Calculated properties

When the gas-phase dissociation SiH2(OtBu)⁺ → SiH2⁺ + OtBu is calculated with ωB97M-V//ωB97X-D3(BJ) (remark: not checked against measurements), the fragmentation energy at 0 K is 6.14 eV.
We ran ωB97M-V//ωB97X-D3(BJ) on the gas-phase dissociation MoH(CO)4⁺ → MoH(CO)3⁺ + CO (remark: not checked against measurements) and found that its fragmentation energy at 0 K is 1.38 eV.